First-principles data

At the HSE06 level, CdIn4As4S (R3m, rhombohedral) shows a calculated electronic band gap of 0.48 eV.
At the r2SCAN level, Ti6AlSn (P-6m2, hexagonal) shows a shear modulus of elasticity of 39 GPa and a tensile modulus of 106 GPa.
According to r2SCAN (on a learned potential's structures, which DFT didn't relax again where its forces were small, with any size correction from that potential's own relaxations), scheelite-type LuVO4 (I41/a) has an interstitial Cu migration barrier along the lowest-energy path of 1.353 eV.
At the r2SCAN+rVV10 level, Zn2SnSiAs4 (I-4, tetragonal) shows an average volume per atom of 23.1 A^3/atom.
According to G₀W₀@r2SCAN, BaMgO2 (P3_121, trigonal) has an offset of the lowest direct bandgap above the fundamental bandgap in one-shot GW before excitonic corrections of 0.11 eV.
At the r2SCAN+rVV10 level, KSbO2 (C2/c) shows a magnetic moment of 0.00 μ_B/atom.
At the r2SCAN level, a (110)-oriented surface of Er3GaS6 (Cmc2_1, orthorhombic) (remark: 4f levels left out) shows an ionization potential (IP) of 6.06 eV.
According to r2SCAN, a neutral missing oxygen atom (v_O) in thortveitite-type scandium digermanate (C2/m, monoclinic) (O-rich regime) has a defect formation enthalpy ΔHf of 3.05 eV.
At the r2SCAN+rVV10 level, a silver interstitial defect (Ag_i) in ordered Hg0.2Cd0.8S (R3m, rhombohedral) shows a ΔV on adding one Ag atom of 20.5 Å³ and a total magnetic moment of the cell with one extra Ag atom relative to the pristine cell of 0.00 Bohr magnetons.
At the r2SCAN+rVV10 level, La3NI3 (P2_1/m, monoclinic) shows a density of 6.21 g/cm3, an E_compound − E_competing phases of 53 meV/atom, a cohesive energy (E_coh) of 4.71 eV/atom and a density of states at the Fermi level of 0.43 per eV per atom.
According to r2SCAN, ThTiSi3 (P6_3/mmc, hexagonal) has a formation energy per atom of -0.71 eV/atom.
At the r2SCAN level, RuIn2 (P4/mmm, tetragonal) shows a B0 of 116 GPa.
At the HSE06 level, Y2TeSe2 (Immm, orthorhombic) shows a calculated smallest direct gap of 2.56 eV and a bandgap calculated with spin–orbit coupling (SOC) of 1.96 eV.
According to r2SCAN, a (010)-oriented surface of Y4CuTe3 (Cmcm, orthorhombic) has a surface energy γ of 0.22 J m-2.
At the HSE06 level, KScSe2 (R-3m) shows a calculated electronic band gap of 2.29 eV.
At the r2SCAN+U level, Fe7Al(PO4)8 (P1, triclinic) shows a shear modulus of elasticity of 13 GPa and a tensile modulus of 24 GPa.
At the r2SCAN level, CrNi14Ga (P4/mmm, tetragonal) shows a shear modulus of elasticity of 100 GPa and a tensile modulus of 257 GPa.
At the r2SCAN level, Ag8Zn4MnSc3F28 (Pm, monoclinic) shows a formation energy per atom of -2.55 eV/atom.
At the r2SCAN+U, scaled to measurement level, calcium metastannate (CaSnO3) (R-3, rhombohedral) shows an Eem(Mn²⁺) from r²SCAN+U of 2.22 eV.
According to r2SCAN+rVV10, NaHoTe2 (R-3m) has a formation energy per atom of -1.56 eV/atom.
At the RPBE level, the (130) surface of ZnZr6N4 (Cmcm) shows an adsorption energy of atomic oxygen at the GGA-RPBE level of -2.687 eV.
According to r2SCAN, a (100)-oriented surface of Pd8Au2Te (C2/m, monoclinic) has a work function Φ of 4.75 eV.
According to r2SCAN, Y2TlPb3 (Cmmm, orthorhombic) has a magnetic moment of 0.00 μ_B/atom.
At the r2SCAN+rVV10 level, Ge3F8 (P21/c) shows a shear modulus of elasticity of 19 GPa and a tensile modulus of 47 GPa.